zinc-blende AlAs [F-43m] by PBEsol (partly with r2SCAN force constants) + Boltzmann transport (3- and 4-phonon scattering) (remark: only informally compared with measurements) -> lattice thermal conductivity at 300 K (isotopically pure) 70.5 W/(m K)
beta-Si₃N₄ (0001) with 6.0 OH and 6.0 NH groups per nm², reaction O-H* + HfCp(OMe)3 → O-Hf(OMe)3* + CpH (HfCp(OMe)3 = (cyclopentadienyl)trimethoxohafnium), at a gas pressure of 10 Pa, in a 1.50 nm² simulation cell by transition-state theory on optB88-vdW//r2SCAN+rVV10 (remark: r2SCAN+rVV10 missed its lab check on sticking probabilities; a higher saddle may lie on the way; the slab has a lower form; with estimated vibrations) -> log10 of the net rate per site in s⁻¹, ignoring competing reactions (150 °C) -0.6, log10 of the net rate per site in s⁻¹, ignoring competing reactions (250 °C) -1.4, log10 of the net rate per site in s⁻¹, ignoring competing reactions (350 °C) -2.0, log10 of the net rate per site in s⁻¹, ignoring competing reactions (450 °C) -2.3
reaction Ru(C2H5)Cp(CO)2* + O* → Ru(C2H5)Cp(CO)* + CO2* on Ru(10-15) by RPBE//rev-vdW-DF2 (remark: this method puts whole depositions too far uphill) -> reaction energy (each species adsorbed separately) -0.65 eV
unbroken, regular Si-O bond in the vicinity of the a-SiO₂-on-a-InGaZnO₄ interface (model no. 2), 0.8 Å into the amorphous SiO2 from interface 2, total charge 0, reaction: Si-O + H2O → Si-OH + H-O by r2SCAN+rVV10 + transition-state theory with a kT/h prefactor (remark: one path at one site in one model; an end point may not be fully relaxed; more than one step, with one saddle converged; not checked against measurements) -> log10 of the zero-point-corrected forward rate per second (at 125 °C) -0.8, log10 of the zero-point-corrected forward rate per second (at 400 °C) 5.0
zinc-blende GaP [F-43m], Ru on Ga's site, net spin 0 μB at charge +1 and 1 μB at charge 0 by r2SCAN meta-GGA (remark: such barriers missed their lab check, and real ones can be far lower) -> Marcus capture barrier (electron capture at charge +1) 1.41 eV, classical capture barrier from the configuration-coordinate curves (hole capture at charge 0) 0.46 eV, Marcus capture barrier (hole capture at charge 0) 0.34 eV
the gas-phase dissociative ionization e⁻ + MgCl(NCO) → MgCl⁺ + NCO + 2 e⁻ by ωB97M-V//ωB97X-D3(BJ) (remark: not checked against measurements) -> thermochemical threshold energy at 0 K 12.38 eV
gas-phase ion-pair formation e⁻ + ZnMe(NEtMe) → ZnMe⁻ + NEtMe⁺ (rearranged) + e⁻ by r2SCAN-D4//ωB97X-D3(BJ) (remark: not checked against measurements) -> thermochemical threshold energy at 0 K 7.45 eV
gaseous Ti(OEt)4 by PBE0-D3(BJ) -> Ti-O distance (centre to ligand) 1.797 Å, intrinsic atomic orbital charge on the central Ti 1.49 e, Bader charge on the central Ti 2.32 e
fcc Au(111) / bcc W(110) junction, from bottom to top, 14:15 cell coincidence, strain no more than 1.3%, close-packed rows aligned by PBEsol with spin–orbit coupling + Landauer transport (remark: the same calculation in r2SCAN missed its lab check; an idealized interface) -> specific resistance 3.00 fΩ m², mean electron reflection probability (incident from the lower Au) 72.2 %, mean electron reflection probability (incident from the upper W) 68.7 %, Landauer conductance per area 0.2348 ×10¹⁵ S/m²
hafnium silicon selenide [No. 129], geometry optimized at the r²SCAN level by r2SCAN + Boltzmann transport with a constant mean free path (remark: not checked against measurements) -> transverse orbital magnetoresistance Δρ/ρ (averaged over three axes, with field times mean free path at 100 T nm) 5.3 %, transverse orbital magnetoresistance Δρ/ρ (averaged over three axes, with field times mean free path at 1000 T nm) 150 %, longitudinal orbital magnetoresistance Δρ/ρ (averaged over three axes, with field times mean free path at 100 T nm) 3.3 %, longitudinal orbital magnetoresistance Δρ/ρ (averaged over three axes, with field times mean free path at 1000 T nm) 42 %
copper [No. 225], Si-F complex formed by replacing two Cu atoms with one Si and one F, d = 4.34 Å vs 4.37 Å on the ideal lattice, 1 host neighbor in common, 108-site cell by r2SCAN meta-GGA (remark: this method missed its lab check on indium's pairs in Cu and Ag) -> binding energy (positive if they attract) -0.010 eV
chlorinated α-Al2O3(0001), with 5.1 terminal Cl and 5.1 bridging OH per nm², band of the antisymmetric Al-O stretch of OH bonded to three Al (mixed with the skeletal bend at OH bonded to three Al; motion of the slab's own bonds; 7 modes per cell), slab model with a cell area of 1.4 nm² by DFT (PBEsol) (remark: such values missed their lab check in r2SCAN+rVV10) -> harmonic wavenumber (intensity-weighted mean) 629 cm-1
diamond cubic silicon [No. 227], O interstitial (Oᵢ), charge 0, atom: Si with 4 Si at 2.32 to 2.36 Å, 3.0 Å from the defect by PBEsol ΔSCF on r2SCAN geometries (remark: such values missed their lab check; one k-point can split like atoms by about 0.3 eV; the frozen core may make Si's shifts 10 to 20% too large) -> core-level Si 2p binding-energy shift (relative to the perfect crystal) -0.17 eV
restructured bare (010) surface of β-Ga₂O₃ following adsorption of 5.1 molecules of HBr per square nanometer, removal of one surface atom as GaBr3(g), in-plane supercell area: 1.37 nm2 by r2SCAN+rVV10 (remark: not checked against measurements; a rebuilt layer, which a real surface needn't reach; an upper bound) -> removal energy (at the easiest site found, with any ligands taken from the surface) 4.34 eV
Sn(NMe2)4 adsorbed on bare InP(110), molecular adsorption, coverage 0.68 nm⁻² by r2SCAN+rVV10 (remark: partly dissociated, with a bond stretched by over 18%; at best metastable, as a reacted form is lower in r2SCAN+rVV10) -> deformation energy of the surface 0.76 eV, deformation energy of the adsorbate 2.15 eV, interaction energy of the deformed adsorbate and surface -5.20 eV, nonlocal dispersion term of the adsorption energy -0.84 eV
zinc-blende GeSi [No. 216], Cr dopant on a Ge site (Cr_Ge) by DD-RSH-CAM (remark: unreliable, as a larger cell changes the relaxation energy greatly; this method missed its lab check on levels) -> mean phonon energy (hole capture at charge -1) 26 meV
BaIr₂In₉ [No. 191], geometry optimized at the r²SCAN level by LAK -> mean Fermi velocity 7.28 ×10⁵ m/s
P21/c monoclinic ZrO₂ with 12.5% Gd and 6.25% Ge cation-site substitution and 3.12% compensating O-site vacancies, zero external stress, random alloy modelled by one Zr₂₆Gd₄Ge₂O₆₂ SQS by r2SCAN+rVV10 -> effective coordination number of O 3.2, mean bond length of O 2.119 Å
gas-phase reaction B(vinyl)3 → B(vinyl)2 + vinyl by a collision-limit estimate on CCSD(T)//PBE0-D3(BJ) (remark: not checked against measurements) -> log10 of an upper bound on the high-pressure rate constant in s⁻¹ (200 °C) -30.5, log10 of an upper bound on the high-pressure rate constant in s⁻¹ (300 °C) -21.6, log10 of an upper bound on the high-pressure rate constant in s⁻¹ (400 °C) -15.3
model SiOCH: methylated a-SiO₂, 2.8 Si-CH₃ nm⁻², 1.4 OH nm⁻², reaction O-H* + RuCp2 → O-Ru(C5H5)* + CpH (RuCp2 = bis(cyclopentadienyl)ruthenium), at a gas pressure of 10 Pa, in a 1.45 nm² simulation cell by transition-state theory on r2SCAN+rVV10 (remark: this method missed its lab check on sticking probabilities; a lower path may exist; one patch of a glass that a learned potential made; the slab may have a lower form) -> log10 of the net rate per site in s⁻¹, ignoring competing reactions (150 °C) -19.6, log10 of the net rate per site in s⁻¹, ignoring competing reactions (250 °C) -15.1, log10 of the net rate per site in s⁻¹, ignoring competing reactions (350 °C) -11.9, log10 of the net rate per site in s⁻¹, ignoring competing reactions (450 °C) -9.8
P substituting for Si at the Σ9 (221)[1-10] symmetric tilt grain boundary in fluorite CoSi2, solute coverage of one atom per 1.27 nm² by r2SCAN meta-GGA (remark: not checked against measurements) -> Rice-Wang change in the work of separation per solute atom (negative if embrittling) (solute at its most stable site on either fracture surface) -0.49 eV, change in the work of separation per area (solute at its most stable site on either fracture surface) -0.06 J/m², free-surface segregation energy from a substitutional site in bulk CoSi2 (negative if bound) (solute at its most stable site on either fracture surface) -0.83 eV
amorphous Si2N2O with 1.7 NH2, 3.4 OH and 3.4 NH per nm², BCl3 adsorbed, 1.18 nm² cell, gas at 10 Pa by transition-state theory on r2SCAN+rVV10 (remark: not checked against measurements; includes a surface proton's move; one patch of a glass that a learned potential made; the slab has a lower form) -> log10 of the equilibrium fractional coverage by the intact molecule, ignoring reactions (250 °C) -0.1
hexagonal gallium nitride, B–vacancy complex (B_Ga–V_Ga), overall spin moment 1 μB when the defect charge is +2, 0 μB when it is +1, metastable arrangement when it is +1 by r2SCAN meta-GGA (remark: the same atoms are lower as another defect; the spin is unsure; may be a broken-symmetry spin state; one charge would lose its carrier to a band; such values missed their lab check) -> effective phonon energy (charge +2, along the +2/+1 configuration coordinate) 32 meV, relaxation energy (charge +1, from the geometry of charge +2) 0.45 eV, Huang Rhys factor (charge +1, from the geometry of charge +2) 12, effective phonon energy (charge +1, along the +2/+1 configuration coordinate) 30 meV, emission width at 0 K (electron capture at charge +2) 0.32 eV
the reaction AlClI3* → AlClI2* + I* on Al/Ni-terminated NiAl(110) by harmonic transition-state theory on RPBE//rev-vdW-DF2 (remark: a pose with a barely broken bond is lower; the saddle has no imaginary mode on a rigid slab) -> log10 of the backward rate constant in s⁻¹ (300 °C, per site at unit coverages) 10.1